Simulation summary

Q: What does r²SCAN give for Cu substituting for Li (CuLi) (site 1 of 3) in Li7 O6 Ta1 [R3, no. 146] (1 out of 28)?
A: The unit cell dimension a is 5.550 Å, the c-axis length is 14.56 Å, the mean distance between the dopant and its 3 nearest neighbours is 2.076 Å and the per-atom volume change ΔV/V0 is 1.131 %.

Task: estimate the r2SCAN+D3(BJ) result for Mo1 S5 Te3 W3 [Pm, no. 6].
Answer: unit cell dimension a 5.695 Å, b-axis lattice constant 3.296 Å and c-axis length 13.21 Å

Task: estimate the r²SCAN result for Cl substituting for O (next to 1 Hf and 2 Sn) in HfSnO4 [Pmmm] (3.12% Cl).
Answer: unit cell dimension a 3.228 Å, b-axis lattice constant 6.787 Å, c-axis length 6.960 Å, mean distance between the dopant and its 3 nearest neighbours 2.451 Å and per-atom volume change ΔV/V0 2.925 %

Q: What does HSE give for O8 Si1 Zr3 [I-42m, no. 121]?
A: The unit cell dimension a is 4.952 Å and the c-axis length is 10.42 Å.

Q: What does r²SCAN give for Co2 Hf2 In5 Zr2 [P2/m, no. 10]?
A: The unit cell dimension a is 7.501 Å, the b-axis lattice constant is 3.261 Å and the c-axis length is 9.030 Å.

Q: What does r²SCAN give for F2 Mn1 Sr2 Te2 [P-4m2, no. 115]?
A: The unit cell dimension a is 4.252 Å and the c-axis length is 9.519 Å.

Q: What does GGA-PBEsol give for Ag substituting for Ru (site 2 of 4) in Ru2Co4Cu [P3m1] (8.33% Ag)?
A: The unit cell dimension a is 2.570 Å, the c-axis length is 28.47 Å, the mean distance between the dopant and its 12 nearest neighbours is 2.638 Å and the per-atom volume change ΔV/V0 is 0.355 %.

Q: What does HSE give for S substituting for Se (SSe) (next to 3 Na, 2 Sc and 1 Y) in Na2 Sc1 Se4 Y1 [P2/m, no. 10] (with 4.17% sulfur)?
A: The unit cell dimension a is 6.965 Å, the b-axis lattice constant is 4.020 Å, the c-axis length is 7.308 Å, the mean distance between the dopant and its 6 nearest neighbours is 2.859 Å and the per-atom volume change ΔV/V0 is -0.492 %.

Q: What does GGA-PBEsol give for a (010) film of Cu2SnS3 (about 11 Å thick (on the ordered crystal's own axes))?
A: The unit cell dimension a is 3.850 Å, the b-axis lattice constant is 5.334 Å, the average nearest-neighbor distance ⟨dNN⟩ is 2.258 Å and the thickness between the outermost atoms is 9.886 Å.

Task: estimate the HSE result for K1 Rh1 Se2 [C2/m, no. 12].
Answer: unit cell dimension a 3.816 Å, c-axis length 7.281 Å, crystallographic density Dx 5.425 g cm⁻³, average nearest-neighbor distance ⟨dNN⟩ 2.706 Å and avg. distance from Se to its 3 NNs 2.517 Å

Task: estimate the r2SCAN+rVV10 result for Sb substituting for Te (site 1 of 4) in WSTe [P1] (1 in 8).
Answer: unit cell dimension a 3.352 Å, b-axis lattice constant 5.788 Å, c-axis length 13.88 Å, mean distance between the dopant and its 3 nearest neighbours 2.764 Å and per-atom volume change ΔV/V0 -0.792 %

Q: What does GGA-PBEsol give for Cr substituting for Fe (CrFe) (site 3 of 6) in Co2 Fe6 Ni1 Pd3 [P4mm, no. 99] (with 16.7% chromium)?
A: The unit cell dimension a is 2.618 Å, the c-axis length is 20.99 Å, the mean distance between the dopant and its 12 nearest neighbours is 2.565 Å and the per-atom volume change ΔV/V0 is -1.049 %.

Q: What does r²SCAN give for Ni6 S2 Si1 [I4mm, no. 107]?
A: The unit cell dimension a is 3.483 Å and the c-axis length is 17.71 Å.

Task: estimate the r²SCAN result for Ba substituting for Ca (BaCa) (12-fold site) in Ca8 Mg4 Sr1 [I4/mmm, no. 139] (with 12.5% barium).
Answer: unit cell dimension a 12.13 Å, c-axis length 6.861 Å, mean distance between the dopant and its 12 nearest neighbours 3.866 Å and per-atom volume change ΔV/V0 3.638 %

Q: What does r²SCAN give for Ba2Ti2O5 [P4/mmm]?
A: The unit cell dimension a is 3.971 Å and the c-axis length is 8.176 Å.

Task: estimate the r²SCAN result for Sn substituting for Bi (SnBi) in Al1 Bi1 F6 [R-3, no. 148] (1 out of 4).
Answer: unit cell dimension a 5.173 Å, c-axis length 14.10 Å, mean distance between the dopant and its 6 nearest neighbours 2.169 Å and per-atom volume change ΔV/V0 -1.569 %

Q: What does HSE06+D3 give for Sn5S6Se4 [C2/m]?
A: The unit cell dimension a is 14.04 Å, the b-axis lattice constant is 3.717 Å, the c-axis length is 14.23 Å, the crystallographic density Dx is 4.927 g cm⁻³, the average nearest-neighbor distance ⟨dNN⟩ is 2.591 Å and the cell angle beta (conventional cell) is 91.74 deg.

Task: estimate the r²SCAN result for Sb substituting for Si (SbSi) (6-fold site) in Si1 Ta1 Ti1 [P31m, no. 157] (1 out of 9).
Answer: unit cell dimension a 6.831 Å, c-axis length 3.566 Å, mean distance between the dopant and its 6 nearest neighbours 2.614 Å and per-atom volume change ΔV/V0 2.389 %

Q: What does r²SCAN give for Ca1 F6 La1 Na1 [P3, no. 143]?
A: The unit cell dimension a is 6.056 Å and the c-axis length is 3.758 Å.

Q: What does r²SCAN give for Au7Ag5 [C2/m]?
A: The unit cell dimension a is 12.41 Å, the b-axis lattice constant is 4.118 Å and the c-axis length is 9.163 Å.

Task: estimate the r²SCAN result for Se substituting for Ru (SeRu) in TiSi2-type RuAl2 (1 out of 8).
Answer: unit cell dimension a 4.686 Å, b-axis lattice constant 8.065 Å, c-axis length 9.024 Å, mean distance between the dopant and its 10 nearest neighbours 2.725 Å and per-atom volume change ΔV/V0 3.407 %

Task: estimate the r²SCAN result for Pb substituting for Ba (Pb_Ba) in barium pyrovanadate [C2/m, no. 12] (1 out of 6).
Answer: unit cell dimension a 7.935 Å, b-axis lattice constant 10.03 Å, c-axis length 5.031 Å, mean distance between the dopant and its 6 nearest neighbours 2.524 Å and per-atom volume change ΔV/V0 -2.232 %

Q: What does r²SCAN give for Al3 Co1 La3 Sn2 [P-62m, no. 189]?
A: The unit cell dimension a is 7.499 Å, the c-axis length is 4.503 Å, the crystallographic density Dx is 6.013 g cm⁻³, the average nearest-neighbor distance ⟨dNN⟩ is 2.853 Å and the min. internuclear distance is 2.738 Å.

Task: estimate the r²SCAN result for Al1 As2 Ga3 P2 [Pm, no. 6].
Answer: unit cell dimension a 5.553 Å, b-axis lattice constant 3.935 Å, c-axis length 7.874 Å and cell angle beta (conventional cell) 90.02 deg

Task: estimate the r²SCAN result for Al substituting for Ge (AlGe) (site 4 of 5) in C1 Ge5 Si2 [Pm, no. 6] (with 10% aluminum).
Answer: unit cell dimension a 6.507 Å, b-axis lattice constant 3.762 Å, c-axis length 6.682 Å, mean distance between the dopant and its 4 nearest neighbours 2.407 Å and per-atom volume change ΔV/V0 0.407 %

Q: What does r²SCAN give for Sb substituting for Zn (SbZn) (site 2 of 2) in Cd2 Hg3 Te8 Zn3 [P-4, no. 81] (1 out of 6)?
A: The unit cell dimension a is 6.528 Å, the c-axis length is 12.70 Å, the mean distance between the dopant and its 4 nearest neighbours is 2.991 Å and the per-atom volume change ΔV/V0 is 3.466 %.

Task: estimate the HSE result for Ag substituting for Bi (AgBi) in Bi2 O12 S3 [C2/c, no. 15] (1 out of 4).
Answer: unit cell dimension a 17.78 Å, b-axis lattice constant 6.723 Å, c-axis length 8.971 Å, mean distance between the dopant and its 9 nearest neighbours 2.578 Å and per-atom volume change ΔV/V0 0.234 %

Task: estimate the r²SCAN result for Sb substituting for Sn (SbSn) in Cd3 Mg1 O8 Sn2 [Imm2, no. 44] (1 out of 4).
Answer: unit cell dimension a 6.361 Å, b-axis lattice constant 6.439 Å, c-axis length 9.318 Å, mean distance between the dopant and its 6 nearest neighbours 2.054 Å and per-atom volume change ΔV/V0 1.217 %

Q: What does r2SCAN+D3(BJ) give for Pt3 Se8 Sn1 [P-3m1, no. 164]?
A: The unit cell dimension a is 3.750 Å and the c-axis length is 21.96 Å.

Q: What does r²SCAN give for Cu1 Pt5 [C2/m, no. 12]?
A: The unit cell dimension a is 12.01 Å, the b-axis lattice constant is 2.758 Å, the c-axis length is 5.484 Å, the crystallographic density Dx is 19.50 g cm⁻³, the average nearest-neighbor distance ⟨dNN⟩ is 2.702 Å and the cell angle beta (conventional cell) is 103.1 deg.

Task: estimate the r²SCAN result for Si6 Ta1 Ti2 [C222, no. 21].
Answer: unit cell dimension a 4.738 Å, b-axis lattice constant 8.175 Å, c-axis length 6.559 Å, crystallographic density Dx 5.819 g cm⁻³, average nearest-neighbor distance ⟨dNN⟩ 2.556 Å and min. internuclear distance 2.525 Å

Task: estimate the r²SCAN result for Fe substituting for Sn in Ti5Sn3 [P63/mcm] (1 in 12).
Answer: unit cell dimension a 7.996 Å, c-axis length 5.409 Å, mean distance between the dopant and its 11 nearest neighbours 2.781 Å and per-atom volume change ΔV/V0 -1.556 %